First-principles data

α-quartz germania, N_{O}-P_{Ge} complex, charge 0, atom: Ge with 1 N at 1.76 Å and 3 O at 1.77 to 1.78 Å, 1.8 Å from the defect | DFT-r2SCAN | ground-state Bader charge of Ge 2.44 e | Bader charge difference Δq of Ge (defective minus pristine crystal) -0.08 e
diamond-cubic Ge (space group Fd-3m), Al on Ge's site next to Sb on Ge's site, at the measured lattice, charge 0 | DFT-r2SCAN | 3-atom average of the Ge net atomic charge (Bader) at 3.1 Å from the defect center -0.50 e | 3-atom average of the Ge net atomic charge (Bader) at 3.3 Å from the defect center -0.01 e | 5-atom average of the Ge net atomic charge (Bader) at 4.2 Å from the defect center 0.01 e | 3-atom average of the Ge net atomic charge (Bader) at 5.0 Å from the defect center 0.00 e
Ge substituting for Zr in amorphous ZrB2, avg. over sites | DFT-r2SCAN (remark: a learned potential made the glass) | Ge Bader charge -0.03 e | Bader atomic volume of Ge 16.6 Å3 | local magnetic moment of Ge 0 μB | first-neighbour distance of the Ge atom 2.19 Å